Computed values

formula, space group, system, theory, remark, result, observed
Ge6ScZr2, "P6/mmm, No. 191", -, r²SCAN, -, mass density 6.425 g/cc; nearest-neighbor distance averaged over all atoms 2.673 angstrom; a 7.479 angstrom; c lattice constant 3.538 angstrom; Ge-site bond length averaged over the 3 nearest neighbours 2.493 angstrom, -
AgNi4Sb, "C2/m, No. 12", -, MACE-MPA-0 (machine-learned potential), -, E_form 0.1 eV/atom, -
ClNaO2, "C2/c, No. 15", +1% uniaxial strain along [001], HSE06, -, theoretical energy band gap 4.3 eV, -
ordered RbSbS0.5Te0.5Se, "P1, No. 1", -, LDA, doubtful: it includes the strain energy of another functional's geometry, alloy formation enthalpy from the P1 parent compounds Rb2Sb2SSe3 and Rb2Sb2STe3 6.937 meV atom⁻¹, -
Hf2N3Ti2, "Imm2, No. 44", -, OFR2, "doubtful: the average over energy may be far from the value at the Fermi level itself, and can even change the other way", density of states within about 0.2 eV of the Fermi energy 0.420 states/eV per atom, -
β-tungsten silicide, -, "+1.6% uniaxial strain along [11-20], other dimensions held", r²SCAN, -, nearest-neighbor distance averaged over all atoms 2.566 angstrom; shortest bond length from Si to its first coordination sphere 2.556 angstrom; largest Si–ligand distance in the first coordination shell 2.703 angstrom, -
ordered Cd0.5Hg0.5Se, "Cm, No. 8", -, PET-MAD-S 1.6 (machine-learned potential), -, V/N 29 Å^3/atom, -
Ca3ZnO, Pm-3m, -, HSE06, -, density of states within about 0.2 eV of the Fermi energy 0.440 states/eV per atom, -
In4GaAs4Sb, I-4m2, +0.75% biaxial strain in the (001) plane, PBE0, -, theoretical E_g^dir 0.601 eV, -
NO2TiY, "I212121, No. 24", -, HSE06, -, theoretical energy band gap 2.5 eV, -
AgInS2, P-4m2, -, r²SCAN, -, mass density 4.857 g/cc; nearest-neighbor distance averaged over all atoms 2.503 angstrom; a 4.021 angstrom; c lattice constant 6.065 angstrom; Ag-site bond length averaged over the 4 nearest neighbours 2.549 angstrom, "AgInS2 (chalcopyrite, I-42d): density 5 g/cm³ (X-ray)"
Al3As2CuSe2, "P-4m2, No. 115", -, PBEsol, -, Debye characteristic temperature from elastic data 332.5 K, -
ordered Sr0.5Ca0.5Cl2, "P4/nmm, No. 129", 2 + 2 superlattice, LDA, -, mean high-frequency relative permittivity 3.169; mean long-wavelength refractive index 1.780; n_e − n_o 0.002, -
orthorhombic ZnSiN2, Pna21, +3.6% shear strain between [001] and [100], r²SCAN, -, ε(0) 9, -
Pb2SSnTe2, "Imm2, No. 44", -, HSE12, -, theoretical energy band gap 0.7 eV, -
Al5P2As2Sb, R3m, -, MACE-MPA-0 (machine-learned potential), -, second-order elastic constant C44 30.85 GPa; Poisson's ratio (Voigt–Reuss–Hill average) 0.314; empirical Vickers hardness estimate 5.124 GPa; isotropic aggregate V_P 6.114 km s⁻¹; polycrystalline transverse sound velocity 3.186 km s⁻¹; Debye characteristic temperature from elastic data 371.8 K, -